r2SCAN (VASP) gives substitutional Ge on the C site at the (5,3) triple Shockley stacking fault on the (0001) plane in CSi in #186 (4H stacking, Zhdanov indices ordered towards the Si face, total charge 0 e) (remark: not checked against measurements) an E_seg (site nearest the SF plane vs. bulk k site, negative = bound) of 0.007 eV and an E_seg at the lowest-energy site near the fault (referenced to the cubic site in the bulk, negative means bound) of 0.001 eV.

r2SCAN+rVV10 predicts that the reaction Zr-O + NH3 → Zr-NH2 + H-O of one molecule with one Zr-O bond in amorphous-phase ZrO2 (initial state with the molecule next to one 2.03 Å bond chosen for a low-lying saddle point, target Zr bound to 7 O, departing O bound to 3 Zr at 106° and 110° from the bond) (remark: a learned potential made the glass; other bonds change too) has an attacked-Zr Bader charge of 2.64 e, an atoms-in-molecules (AIM) net charge of the leaving oxygen of -1.29 e, a net Bader charge on the reacting molecule's N of -1.40 e and a q_Bader(transferred H) of 0.47 e.